Simulation summary

Compound	System	Theory	Remark	Initial-state ΔBE(O 1s) vs. the O mean in the defect-free film [eV]	ΔEB(O 1s, initial state) with respect to the same site in the defect-free cell [eV]
low-density a-InGaZnO4 (ρ = 5.53 g/cm³)	O atom (bonded to 1 Ga and 2 Zn; to 1 In, 1 Ga and 2 Zn without the defect; 2.61 Å from the defect) at an O vacancy holding one H (charge -1; as H on metal; the missing O was bonded to 1 Ga and 2 Zn; nearest metals Ga at 1.8 Å, Zn at 2.1 Å, Zn at 2.6 Å, In at 2.9 Å and Ga at 3.1 Å)	DFT-r2SCAN	not checked against measurements; a learned potential made the glass; the structure isn't a minimum in HSE06; it may ionize in a larger cell; metals trap two of the electrons, and in HSE06 such forms are almost never as stable as charge +1; includes a lasting rearrangement of the glass; without the cell's charged background, about 0.2 eV higher per unit of positive charge; with the core hole its sign may differ	0.12	0.14